DFT results

KPbF<sub>2</sub>Br (Cmcm), (110) surface, t<sub>film</sub> = 10.8 Å / SCAN+rVV10 / electron affinity (EA): 1.4 eV
BaZnP (C2/m), (010) surface, t<sub>film</sub> = 12.5 Å / HSE (remark: doubtful: this k-mesh is coarse for a metal) / electron affinity (EA): 2.3 eV
Hf<sub>4</sub>SnSe<sub>9</sub>Te (Cm), isolated sheet, number of layers: 2 / r2SCAN+D3(BJ) / electron affinity (EA): 5.4 eV
CaO2, (001) film, about 14 Å thick, with Mg for the outermost Ca / HSE / electron affinity (EA): 2.5 eV